Calculated properties

[DFT (LDA)] wz-GaN:Mg,Ti with 12.5% Mg and 12.5% Ti as percentages of all cation sites, zero stress, one Ga₃₆Mg₆Ti₆N₄₈ special quasirandom structure (SQS) (remark: the same calculation in r2SCAN+rVV10 missed its lab check): ε_∞,⊥ = 6.09, high-frequency dielectric constant parallel to the c axis = 6.41
[r2SCAN+rVV10] cation-deficient wurtzite Al₀.₇₅Sc₀.₂₅N with 2.08% of cation sites vacant to compensate O on 6.25% of anion sites, film orientation (0001), +2% biaxial strain, Al₃₅Sc₁₂N₄₅O₃ simulation cell, one quasi-random structure (remark: this method missed its lab check): ε_∞,⊥ = 4.70, high-frequency dielectric constant parallel to the c axis = 4.87
[r2SCAN+rVV10] wurtzite GaN with Zn on 4.17% of the cation sites and Ge on 4.17% of the cation sites, stress-free, one quasi-random Ga44Zn2Ge2N48 cell (remark: this method missed its lab check): ε_∞,⊥ = 5.43, high-frequency dielectric constant parallel to the c axis = 5.59
[DFT-r2SCAN] wurtzite GaN with Li on 8.33% of the cation sites and Si on 16.7% of the cation sites, stress-free, one quasi-random Ga36Si8Li4N48 cell (remark: the same calculation in r2SCAN+rVV10 missed its lab check): ε_∞,⊥ = 5.10, high-frequency dielectric constant parallel to the c axis = 5.24